monoclinic Ga6AsSb5 (space group Cm) / DFT (r2SCAN) / density: 5.487 g cm⁻³ / mean nearest-neighbor separation: 2.589 Å / cell parameter a: 18.61 Å / b-axis lattice constant: 4.291 Å / c-axis lattice parameter: 8.582 Å / β (conventional cell): 103.3 °
zinc-blende ZnSe (space group F-43m), +2% biaxial strain in the (001) plane, other dimensions held / HSE06@PBE / calculated VBM–CBM gap: 2.13 eV; vs experiment: unstrained ZnSe (F-43m): band gap 2.67 eV (300 K, direct)
hexagonal GaVTe4 (space group P-6m2) / vdW-DF-cx (remark: doubtful: the cell's symmetry or starting geometry may have kept it from a lower structure) / total magnetic moment per atom: 0.13 μB per atom
rhombohedral CuAlAsBr (space group R3m) / PBE+D3(BJ) / atomic volume: 20.8 Å³ per atom
orthorhombic Mg2CdSnS4 (space group Pmm2) / vdW-DF / electron effective mass m*: 0.31 m_0
monoclinic FeTi2S3Se (space group Cm) / vdW-DF-C09 / atomic volume: 15.5 Å³ per atom
orthorhombic FeCo7 (space group Cmm2) / DFT-PBE / longest Co bond length in the first coordination shell: 2.523 Å
Na6Cl5Br (space group Cmmm) / DFT (r2SCAN) / electron effective mass m*: 0.40 m_0
orthorhombic CoNi3Si8 (space group Cmmm) / GFN1-xTB (tight binding) / atomic volume: 14.5 Å³ per atom
monoclinic CoIr3Si4 (space group Pm) / DFT-PBEsol / atomic volume: 13.3 Å³ per atom
tetragonal Mg2ZrHfO6 (space group P4/mmm) / DFT-PBE / electron effective mass m*: 0.24 m_0
monoclinic AsSbSe2Te (space group P2/m) / PBE+D3(BJ) / formation energy: -0.11 eV atom⁻¹
tetragonal V2CN (space group P4/mmm), under biaxial strain of -0.8% in the (110) plane / PBE+D2 / atomic volume: 8.6 Å³ per atom
trigonal Mg8S4Se3Te (space group P3m1), under biaxial strain of +0.75% in the (0001) plane / DFT (r2SCAN) / atomic volume: 25.4 Å³ per atom
zincochromite (ZnCr2O4), alternating spin-up and spin-down (001) planes / PBE+U (remark: doubtful: it includes the strain energy of another functional's geometry) / E − E(FM start): 22.91 meV per Cr atom
trigonal ZnIn6GeN8 (space group P3m1) / HSEsol / calculated VBM–CBM gap: 0.56 eV